1. LaPdAgSn2 [P4/nmm]: MACE-MPA-0 (machine-learned potential) lowest optical phonon at the zone centre (negative if imaginary) 36.51 cm⁻¹
2. silver thioarsenate [I-42m]: PET-OMat-S+D3(BJ) (machine-learned potential) lowest optical phonon at the zone centre (negative if imaginary) 19.28 cm⁻¹
3. Ni4Al [Imma]: DFT-PBEsol lowest optical phonon at the zone centre (negative if imaginary) -39.89 cm⁻¹
4. Cs2TeCl4I2 [I4/mmm]: DFT-PBEsol lowest optical phonon at the zone centre (negative if imaginary) 10.94 cm⁻¹
5. Ba2Hf3O8 [C2/m]: DFT-PBEsol lowest optical phonon at the zone centre (negative if imaginary) 85.53 cm⁻¹, mean electronic relative permittivity 3.909, long-wavelength refractive index (mean over directions) 1.977
6. RuIr2Co2 [R-3m]: SevenNet-0 (machine-learned potential) lowest optical phonon at the zone centre (negative if imaginary) 44.95 cm⁻¹
7. AgBSe2 [P-1]: PET-MAD-S 1.6+D3(BJ) (machine-learned potential) lowest optical phonon at the zone centre (negative if imaginary) 43.70 cm⁻¹
8. ScPd4Au [Cmmm]: PET-OMAD-S (machine-learned potential) lowest optical phonon at the zone centre (negative if imaginary) 105.9 cm⁻¹